crystal & space group & case & functional & result \\
\hline
Zr2NbMo3 & R-3m, #166 & - & r2SCAN+rVV10 & density of states within about 0.2 eV of the Fermi energy 0.627 states/eV per atom \\
Ru3PtNiAl5 & P4mm, #99 & - & OFR2 & density of states within about 0.2 eV of the Fermi energy 0.420 states/eV per atom \\
Zr6FeAl2 & P-62m, #189 & - & SOGGA & density of states within about 0.2 eV of the Fermi energy 1.087 states/eV per atom \\
NbWAgCu & Pmm2, #25 & - & MS-B86bl & density of states within about 0.2 eV of the Fermi energy 0.682 states/eV per atom; Fermi velocity averaged over the Fermi surface 4.288 10⁵ m/s \\
Co4Pd3Ni3 & P3m1, #156 & uniaxially strained by +2% along [11-20] & HISS & density of states within about 0.2 eV of the Fermi energy 0.284 states/eV per atom; spin polarization near the Fermi level -26.01 %; largest local magnetic moment (spin contribution) 2.421 Bohr magnetons \\
BaLaFe2O6 & P4/mmm, #123 & - & MS-B86bl & density of states within about 0.2 eV of the Fermi energy 0.314 states/eV per atom; spin polarization near the Fermi level -29.72 %; largest local magnetic moment (spin contribution) 3.264 Bohr magnetons \\
PdAl2 & Fm-3m, #225 & (110)-plane biaxial strain: -1.5%, cell clamped out of plane & DFT (PBEsol) & density of states within about 0.2 eV of the Fermi energy 0.377 states/eV per atom; Fermi velocity averaged over the Fermi surface 10.65 10⁵ m/s; strain energy 6.274 meV/atom; mean biaxial stress (tension positive) -4.210 GPa \\
CaLa2Ni4Ga2 & C2/m, #12 & under +1.5% shear between [001] and [010] & DFT (PBEsol) & density of states within about 0.2 eV of the Fermi energy 0.623 states/eV per atom; strain energy 0.569 meV/atom; stress in shear 0.622 GPa \\
VW3 & Immm, #71 & - & MS-B86bl & density of states within about 0.2 eV of the Fermi energy 0.392 states/eV per atom; Fermi velocity averaged over the Fermi surface 7.215 10⁵ m/s \\
SbBSe & R-3m & - & rVV10 & density of states within about 0.2 eV of the Fermi energy 0.156 states/eV per atom \\
GeSiC2 & R3m, #160 & at 1.5 gigapascals & GFN1-xTB (tight binding) & density of states within about 0.2 eV of the Fermi energy 0.200 states/eV per atom \\
FeAlPb & I4mm & - & r2SCAN+SOC & density of states within about 0.2 eV of the Fermi energy 0.525 states/eV per atom; largest local magnetic moment (spin contribution) 2.646 Bohr magnetons; max. abs. orbital moment on a single atom 0.080 Bohr magnetons \\